DFT results

r2SCAN predicts that CaY2Ag2O5 (calcium yttrium silver oxide) (space group P2_1/c) has a magnetic moment of 0.00 Bohr magnetons per atom.
r2SCAN predicts that Ruddlesden-Popper Ba2RuO4 has a ρ of 6.81 g/cm3, a formation energy with respect to competing phases of -8 meV atom⁻¹, a cohesive energy of 5.40 eV per atom and a total DOS at the Fermi energy of 0.29 per eV per atom.
r2SCAN predicts that AgCuCdSiSe4 (space group I-4) has a magnetic moment of 0.00 Bohr magnetons per atom.
r2SCAN predicts that ZrTi5C3 (zirconium titanium carbide) (space group C2/m) has a V/N of 13.8 Å3/atom.
r2SCAN predicts that Ti2SiO6 (space group P1) has a magnetic moment of 0.00 Bohr magnetons per atom.
r²SCAN+rVV10 predicts that CrFe3As3 (chromium iron arsenide) (space group C2/m) has a formation energy per atom of -0.13 eV per atom.
r²SCAN+rVV10 predicts that HC(NH2)2FeS2 (space group P-1) has a magnetic moment of 0.00 Bohr magnetons per atom.
r2SCAN gives K2RuTaO6 (potassium ruthenium tantalum oxide) (space group Fm-3m) a ρ of 6.21 g/cm3 and a cohesive energy of 5.46 eV per atom.
derived from DFT (r²SCAN) predicts that HgZnO2 (mercury zinc oxide) (space group R-3m) has a band gap of the r2SCAN starting point for G0W0 of 1.06 eV.
r2SCAN predicts that Ti6Mn9Ga2Si (titanium manganese gallium silicide) (space group R-3m) (remark: the magnetic order is undecided) has a largest atom-resolved magnetic moment of 2.91 μ_B, a saturation magnetisation μ_0M_s of 0.16 T and an absolute value of the spin polarization at EF of 1 %.
r²SCANh gives stannite Cu2HgSiTe4 (space group I-42m) a calculated band-gap energy of 0.83 eV.
r²SCAN+rVV10 predicts that LaBiO2 (lanthanum bismuth oxide) (space group Cmcm) has a V/N of 20.7 Å3/atom.